crystal & space group & functional & result & observed \\
\hline
elpasolite Cs₂LiLaCl₆ & Fm3̄m & r2SCAN+rVV10 & calculated smallest direct gap 5.23 eV & - \\
Y₂Mo₃O₁₂ & C2/c & HSE & calculated smallest direct gap 4.68 eV; calculated band gap in the presence of spin-orbit coupling 4.63 eV & Y2Mo3O12 (phase not stated): optical gap = 4.1 eV (undoped, sol-gel sample, absorbs water, optical absorption) \\
Au2GaSn & Pmmn & r²SCAN & Au–Ga nearest-neighbor distance 2.65 angstrom; Au–Sn nearest-neighbor distance 2.84 angstrom & - \\
C₁₀H₂Ag₄O₈ & P2₁/c & r2SCAN+rVV10 & principal EFG component V_zz at the H site 2.70 ×10²¹ V/m²; asymmetry parameter of the electric field gradient at H 0.08; magnitude of e²qQ/h at the H site 0.187 MHz; highest H NQR frequency 0.144 MHz & - \\
Sc₂Ni₄GaSi₃ & P4̄m2 & r²SCAN & wavelength of the dip in reflectivity 440 nm; reflectance at the dip 41 % & - \\
Rb₂KReO₄ & I4̄ & r2SCAN shifted to the HSE06 gap & RI (long-wavelength limit) 1.84; clamped-ion dielectric permittivity ε(∞) 3.37; index of refraction at 589 nm 1.89; optical birefringence (λ → ∞) 0.098; birefringence at 589 nm 0.102; constringence 20 & - \\
Ca₂NiZn₄Ga₃ & P4̄m2 & r²SCAN & maximum ρλ over the transport axes 23.3 ×10⁻¹⁶ Ω m² & - \\
KWTeO₆ & P3̄1c & HSE & calculated band gap in the presence of spin-orbit coupling 0.00 eV & - \\
Fe₂VGa & P4/mmm & r²SCAN & n(Ga 4p) per atom summed over filled states 2.6; occupied Ga 4p band center relative to the Fermi level -4.01 eV & - \\
K₆ICl₅ & C2/m & r2SCAN+rVV10 & electron band mass 0.43 mₑ & - \\
Nb3Rh & Pm-3n & r²SCAN & real dielectric function ε_1(633 nm) -5.1; Im(ε) at 633 nm 36 & - \\
KNa₂NbBr₈ & P1̄ & r2SCAN+SOC & r2SCAN band gap with spin-orbit coupling 0.98 eV & - \\
GdTa₃O₉ & C2/m & r²SCAN & bulk modulus 198 GPa & - \\
CeGdCl₃ & C2/m & r2SCAN+U & average volume per atom 28.8 A^3/atom & - \\
HfZr₃C₃N & R3m & r²SCAN & n(Hf 5d) per atom summed over filled states 2.8; occupied Hf 5d band center relative to the Fermi level -4.03 eV; n(Zr 4d) per atom summed over filled states 2.6; occupied Zr 4d band center relative to the Fermi level -3.84 eV; n(C 2p) per atom summed over filled states 3.3; occupied C 2p band center relative to the Fermi level -3.19 eV & - \\
Nb₆RhPt & Pm3̄ & r²SCAN & calculated band gap in the presence of spin-orbit coupling 0.00 eV & - \\